We ran PBEsol on orthorhombic Cr3CP in Cmcm (spin-paired calculation) and found that its cell volume per atom is 10.2 Å^3/atom.
When tetragonal CrAu2 in I4/mmm (+2.4% [001] uniaxial strain, lateral dimensions fixed) is calculated with PBEsol+DMFT, the maximum PM-phase persistent d-shell moment is 4.315 Bohr magnetons and the maximum equal-time d-shell moment is 4.404 Bohr magnetons.
We ran r²SCAN on tetragonal Ag2MnSiSe4 in I-4 (in the Na2MnSiSe4 lattice) and found that its ⟨d_NN⟩ is 2.490 Å and its average nearest-neighbor distance at the 4-coordinate Ag site is 2.857 Å.
When trigonal Ti3Si5C8 in P3m1 (-1% (11-20) biaxial strain) is calculated with r²SCAN, the calculated lowest direct band-gap energy E_dir is 0.970 eV.
When tetragonal Hf3C2 in P4/mbm is calculated with r²SCAN, the formation energy is -0.40 eV per atom.
When CoPt3 (Cu3Au type, Pm-3m) is measured, the ordered moment is 1.64 μB (for Co, atomically ordered). When monoclinic CoPt3 in C2/m (spiral order, spins rotating in 120° steps) is calculated with PBEsol, the D(E) averaged from about 0.4 eV below to about 0.4 eV above E_F is 1.342 states/eV per atom, the maximum site-projected spin moment is 1.935 Bohr magnetons and the total energy relative to the calculation initialised with parallel magnetic moments is 64.99 meV per Co atom.
We ran SOGGA on hexagonal NbCo3Ge2 in P63/mmc and found that its formation energy is -0.45 eV per atom.
We ran r²SCAN on tetragonal MgCd3Te4 in I-42m (+1.5% (110) biaxial strain) and found that its reciprocal of the direction-averaged inverse hole effective mass is 0.286 mₑ, its ΔE vs. the undeformed cell is 2.931 meV per atom and its average in-plane stress (tensile positive) is 0.974 GPa.
We ran GAM on hexagonal Ag12Al5Ga in P-62m and found that its D(E) averaged from about 0.4 eV below to about 0.4 eV above E_F is 0.288 states/eV per atom.
When cubic TiRuRhAl in F-43m is calculated with MS2, the calculated lowest direct band-gap energy E_dir is 0.262 eV.
When rhombohedral ScGeSbS4 in R3m is calculated with rev-vdW-DF2 (remark: doubtful: the gap is so narrow that the bands may be inverted), the electron effective mass is 0.92 mₑ.
When NaNbS2 in P-6m2 (-3% biaxial strain in the (0001) plane) is calculated with LDA, the electron effective mass is 0.45 mₑ.
We ran mBEEF on MgPb3TeS2Se in P1 and found that its calculated lowest direct band-gap energy E_dir is 1.552 eV.
When Ti10ON in P-1 (+1% uniaxial strain along [001]) is calculated with PET-OMat-S (machine-learned potential), the cell volume per atom is 15.1 Å^3/atom.
When triclinic CH6N3O4Re in P-1 (under 6 GPa) is calculated with r²SCAN-L, the strong-absorption edge at α = 10 × 10⁴ cm⁻¹ is 4.094 eV, the reflectivity at 589 nm is 13.27 %, the index of refraction at 589 nm is 2.146, the k (589 nm) is 0.000, the index of refraction at 193 nm is 2.151 and the k (193 nm) is 0.971.
When tetragonal MgCuSTe in P4/mmm (under 3 GPa) is calculated with MS-B86bl, the cell volume per atom is 19.2 Å^3/atom.
When hexagonal ZrAgIn in P-62m is calculated with r²SCAN, the D(E) averaged from about 0.2 eV below to about 0.2 eV above E_F is 0.507 states/eV per atom, the isotropic shear modulus μ (Hill approximation) is 47.72 GPa, the Hill-averaged Young's modulus is 124.7 GPa, the C11 is 168.9 GPa, the C12 is 70.36 GPa and the C13 is 89.72 GPa.
When hexagonal TaWIr6 in P-6m2 is calculated with PBEsol, the formation energy is -0.53 eV per atom.
We ran r²SCAN on monoclinic Mo3Si5Ge in C2 and found that its bulk modulus B is 213 GPa.
We ran BEEF-vdW on cubic Rh7Al in Fm-3m and found that its formation energy is -0.27 eV per atom.
We ran HSE06+D3(BJ) on Hf2TaSe4Te2 in C2/m (+0.75% shear strain between [010] and [001]) and found that its D(E) averaged from about 0.2 eV below to about 0.2 eV above E_F is 0.223 states/eV per atom.
Experiment gives FeSi2 (Cmce) a bulk modulus of 243.5 GPa. We ran MACE-MPA-0 (machine-learned potential) on fluorite-type iron disilicide and found that its bulk modulus B is 146 GPa.
We ran PBEsol on tetragonal Ti4CoCu8Al3 in P4/mmm (+1.6% (001) biaxial strain) and found that its lattice constant a is 2.920 Å, its unit-cell parameter c is 24.80 Å, its crystal density is 6.594 g/cm³, its ⟨d_NN⟩ is 2.545 Å, its minimum first-shell coordination distance d_min of Ti is 2.607 Å and its longest Ti–X distance (X = first-shell neighbor) is 3.172 Å.
When Ga6Te2Se3S in P3m1 is calculated with rev-vdW-DF2, the electron effective mass is 0.11 mₑ.
We ran PBEsol on hexagonal KTaSe2 in P63/mmc and found that its wavenumber of the lowest-lying optical phonon at the Brillouin zone centre (negative if imaginary) is 34.35 cm-1.
We ran rMS-RPBEl on tetragonal Ag2AlO4 in I41/a (in the Ag2InO4 lattice) (remark: doubtful: the average over energy may be far from the value at the Fermi level itself, and can even change the other way) and found that its D(E) averaged from about 0.4 eV below to about 0.4 eV above E_F is 0.535 states/eV per atom.
When rhombohedral Be2Zn3S3Te2 in R3m ([0001]–[1-100] shear strain: +1.8%) is calculated with HSE06, the ⟨d_NN⟩ is 2.304 Å, the minimum first-shell coordination distance d_min of Be is 2.074 Å and the longest Be–X distance (X = first-shell neighbor) is 2.417 Å.
We ran r²SCAN on rhombohedral MgCdZn5O7 in R3m (under 5 GPa) and found that its cell volume per atom is 12.0 Å^3/atom.
We ran TASK on Rb3SbSeTe3 in R3m and found that its reciprocal of the direction-averaged inverse hole effective mass is 1.213 mₑ.
In the lab, unstrained UMn2Ge2 (ThCr2Si2 type, I4/mmm) shows a band gap of 0 eV (a metal, no gap). When UMn2Ge2 in I4/mmm (+2.4% biaxial strain in the (001) plane) is calculated with HISS, the calculated energy band gap is 0.00 eV.
When Mo2FeGaN in P4/mmm is calculated with PBEsol+DMFT, the maximum PM-phase persistent d-shell moment is 1.434 Bohr magnetons and the maximum equal-time d-shell moment is 2.077 Bohr magnetons.
When orthorhombic TaMoCo3Al3 in Pmm2 is calculated with rVV10, the calculated energy band gap is 0.00 eV.